Simulation summary

| Formula | Symmetry | Case | Theory | Remark | Result |
|---|---|---|---|---|---|
| BaLaCuO<sub>4</sub> | I4mm, No. 107 | Zn at the Cu position, 1 out of 5 | AM05 | doubtful: the average over energy may be far from the value at the Fermi level itself, and can even change the other way | average DOS within approximately ±0.4 eV of the Fermi level 0.297 states/eV per atom |
| MgMo<sub>2</sub>Si<sub>2</sub> | P4/mbm, No. 127 | neutral missing Mo atom, simulation box of 30 atoms | r2SCAN-L | - | average DOS within approximately ±0.4 eV of the Fermi level 0.318 states/eV per atom |
| EuPtSi | P2<sub>1</sub>3, No. 198 | neutral Eu on the Pt site, simulation box of 24 atoms | DFT-r2SCAN | - | average DOS within approximately ±0.4 eV of the Fermi level 1.685 states/eV per atom; near-E<sub>F</sub> spin polarization 81.85 %; total magnetization of the cell 63.56 μ_B; maximum spin magnetic moment on a single atom 6.915 μ_B |
| BaSr<sub>2</sub>Cu | R3m, No. 160 | neutral Sr on the Ba site, simulation box of 28 atoms | DFT-PBEsol | - | average DOS within approximately ±0.4 eV of the Fermi level 1.055 states/eV per atom |
| Hf<sub>3</sub>Rh<sub>2</sub>NiGa<sub>2</sub>Al | Cm, No. 8 | neutral missing Hf atom (site 2 of 2), simulation box of 27 atoms | DFT-PBEsol | - | average DOS within approximately ±0.4 eV of the Fermi level 0.580 states/eV per atom |
| Ba<sub>2</sub>YHfO<sub>6</sub> | Fm-3m, No. 225 | neutral missing Ba atom, simulation box of 40 atoms | vdW-DF2 | - | average DOS within approximately ±0.4 eV of the Fermi level 0.946 states/eV per atom |
| PtAu3 | P-6m2 | Ag substituting for Pt, 1 in 9 | DFT (LDA) | doubtful | average DOS within approximately ±0.4 eV of the Fermi level 0.437 states/eV per atom |
| V<sub>4</sub>Ru<sub>8</sub>Ga<sub>3</sub>Si | Pmmm, No. 47 | - | DFT-r2SCAN | - | average DOS within approximately ±0.4 eV of the Fermi level 0.509 states/eV per atom; E<sub>mix</sub> (ref. VRu<sub>2</sub>Ga and VRu<sub>2</sub>Si, both P42/mmc) 2.988 meV atom⁻¹ |
| Ba<sub>4</sub>Ga | I4/m, No. 87 | neutral H at an interstitial site, simulation box of 25 atoms | BLYP | - | average DOS within approximately ±0.4 eV of the Fermi level 0.893 states/eV per atom |
| LaNiAuSn<sub>2</sub> | Cmme, No. 67 | Bi at the Sn position (5-fold site), 1 out of 12 | DFT-PBEsol | - | average DOS within approximately ±0.4 eV of the Fermi level 0.413 states/eV per atom |
| SrCa<sub>2</sub>YSe<sub>4</sub> | P2/m, No. 10 | neutral Ca on the Se site (next to 3 Ca, 2 Sr and 1 Y), simulation box of 32 atoms | r2SCAN+D3(BJ) | - | average DOS within approximately ±0.4 eV of the Fermi level 0.390 states/eV per atom |
| Ca<sub>2</sub>RuGa | R3m, No. 160 | - | r2SCAN+D3(BJ)-ATM | - | average DOS within approximately ±0.4 eV of the Fermi level 0.630 states/eV per atom |
| Pd<sub>4</sub>Cu<sub>5</sub> | Immm, No. 71 | neutral missing Cu atom (next to 8 Cu and 4 Pd), simulation box of 27 atoms | DFT-PBEsol | - | average DOS within approximately ±0.4 eV of the Fermi level 0.708 states/eV per atom |
| Cu2Si | P-62m | neutral Si vacancy (site 2 of 2), 27-atom cell | DFT-r2SCAN | - | average DOS within approximately ±0.4 eV of the Fermi level 0.269 states/eV per atom |
| RuCu4Al10 | I4/mmm | Sn substituting for Al (site 1 of 3), 1 in 20 | vdW-DF2 | - | average DOS within approximately ±0.4 eV of the Fermi level 0.368 states/eV per atom |
| Sc3Zn9Al2 | C2/m | Lu substituting for Sc (12-fold site), 1 in 6 | DFT-r2SCAN | - | average DOS within approximately ±0.4 eV of the Fermi level 0.402 states/eV per atom |
| Hf<sub>4</sub>NiPd<sub>7</sub>Sn<sub>4</sub> | P-43m, No. 215 | - | DFT-r2SCAN | - | average DOS within approximately ±0.4 eV of the Fermi level 0.388 states/eV per atom |
| TaMoS<sub>3</sub>Se | P1, No. 1 | - | vdW-DF3-opt1 | - | average DOS within approximately ±0.4 eV of the Fermi level 0.530 states/eV per atom |
| γ-CuTi-type TiAg | - | Sb at the Ti position, 1 out of 16 | DFT-r2SCAN | - | average DOS within approximately ±0.4 eV of the Fermi level 0.570 states/eV per atom |
| NbSnS<sub>2</sub>Se<sub>2</sub> | P-3m1, No. 164 | - | optB88-vdW | - | average DOS within approximately ±0.4 eV of the Fermi level 0.331 states/eV per atom |
| Sc<sub>2</sub>Pd<sub>3</sub>Sn<sub>2</sub> | R3m, No. 160 | neutral missing Pd atom (14-fold site), simulation box of 28 atoms | HISS | - | average DOS within approximately ±0.4 eV of the Fermi level 0.437 states/eV per atom |
| HfNb<sub>5</sub>C<sub>4</sub> | P-1, No. 2 | neutral interstitial Nb, simulation box of 30 atoms | rev-vdW-DF2 | - | average DOS within approximately ±0.4 eV of the Fermi level 0.423 states/eV per atom |
| Ir2AuZn4 | Cmmm | neutral Au vacancy, 28-atom cell | DFT-PBEsol | - | average DOS within approximately ±0.4 eV of the Fermi level 0.323 states/eV per atom |
| Hf<sub>3</sub>Sn<sub>2</sub>Se<sub>5</sub>Te<sub>5</sub> | P1, No. 1 | neutral missing Te atom (site 3 of 5), simulation box of 30 atoms | TM | - | average DOS within approximately ±0.4 eV of the Fermi level 0.250 states/eV per atom |
| Li<sub>2</sub>CuAgO<sub>4</sub> | Pmm2, No. 25 | - | OFR2 | - | average DOS within approximately ±0.4 eV of the Fermi level 0.408 states/eV per atom |
| MgPd<sub>4</sub>Zn<sub>3</sub> | P4/mmm, No. 123 | Pb at the Mg position, 25% Pb doping | DFT-r2SCAN | - | average DOS within approximately ±0.4 eV of the Fermi level 0.250 states/eV per atom |
| MgLa<sub>2</sub>YN | P4/mmm, No. 123 | neutral missing La atom, simulation box of 30 atoms | TM | - | average DOS within approximately ±0.4 eV of the Fermi level 0.846 states/eV per atom |
| IrAgCu<sub>2</sub>Al<sub>4</sub> | P3m1, No. 156 | neutral Al on the Ir site, simulation box of 32 atoms | r2SCAN+SOC | - | average DOS within approximately ±0.4 eV of the Fermi level 0.246 states/eV per atom |
| Y4SiPTe2 | P2/m | neutral vacant Y site (next to 2 P, 1 Si and 3 Te), 32 atoms per supercell | DFT (LDA) | - | average DOS within approximately ±0.4 eV of the Fermi level 0.215 states/eV per atom |
| HfAuAl | P6<sub>3</sub>/mmc, No. 194 | neutral interstitial Au, simulation box of 36 atoms | DFT-r2SCAN | - | average DOS within approximately ±0.4 eV of the Fermi level 0.516 states/eV per atom |
| Al4Zr2C5 | R-3m | Au substituting for Zr, 1 in 8 | DFT-r2SCAN | - | average DOS within approximately ±0.4 eV of the Fermi level 0.197 states/eV per atom |
| W<sub>5</sub>Mo<sub>3</sub> | Pmm2, No. 25 | - | OFR2 | - | average DOS within approximately ±0.4 eV of the Fermi level 0.525 states/eV per atom |